[r²SCAN on r²SCAN+rVV10 geometries] surface of dried amorphous SiO2, with exposed Si atoms under strain and 1.4 free OH per square nanometre, C atom (in C6H16NSi; bonded to H, N and 2 C; one of 2 alike) of reacted SiH3(NiPr2) (split into C6H16NSi (on O) and H (on Si)), areal coverage of 0.69 per square nanometer (remark: one small patch, and a learned potential made the glass; the surface is metastable, as it has a lower form; other products may be lower): Bader charge of C (ground state) = 0.41 e, Bader charge of C (with the core hole, counting its charge) = -0.72 e, adsorbate's gain of Bader electrons with the core hole (which overstates the charge transfer) = 0.07, range of the initial-state C 1s shifts over the like atoms (highest less lowest) = 0.13 eV